Computed values

a free-standing (100) film of 6 cation layers cut from polar orthorhombic (Pca21) Hf0.5Zr0.5O2, polar axis c, Hf and Zr in alternate planes, 1×2 cell, bare, doped with 1 La for Hf and 1 F for O per 51 Å² cell, dopants in the second cation layer at the face with the lower vacuum level before doping / r2SCAN+rVV10 (remark: not checked against measurements) / solution energy of La taking up hexagonal La₂O₃ and HF and giving off monoclinic HfO₂ and H₂O -0.709 eV per La / doping-induced change in the work function difference between faces (initially higher vacuum-level face minus initially lower) -0.59 eV
unsupported (111) nanosheet comprising 6 cationic layers of m-HfO₂ (P21/c), bare, doped with 1 La for Hf and 1 interstitial H per 49 Å² cell, dopants in the middle layers / r2SCAN on r2SCAN+rVV10 geometries (remark: not checked against measurements) / dopant formation energy with H₂O and hexagonal La₂O₃ as sources and monoclinic HfO₂ as sink 1.022 eV per La / size of the change in the vacuum-level discontinuity caused by doping 0.05 eV
a free-standing (-111) film of 6 cation layers cut from monoclinic (P21/c) ZrO2, with 2 H2O taken up on each face, doped with 1 La for Zr and 1 interstitial H per 44 Å² cell, dopants in the middle layers / PBEsol on r2SCAN+rVV10 geometries (remark: not checked against measurements) / dopant formation energy with H₂O and hexagonal La₂O₃ as sources and monoclinic ZrO₂ as sink 0.687 eV per La